Calculated properties

We ran r2SCAN+rVV10 on the reaction Ru(EtCp)2 → C14H17Ru* + H* (by C-H scission; Ru(EtCp)2 = bis(ethylcyclopentadienyl)ruthenium) at a full inhibitor layer of p-toluidine (bound by toluidine → C7H8N* + ½ H2; 1.9 per nm²) on bare Ru(0001) (1.57 nm² cell) and found that its Bader charge on the reacting C atom in the transition state is -0.24 e and its Bader charge on the reacting H atom in the transition state is -0.02 e.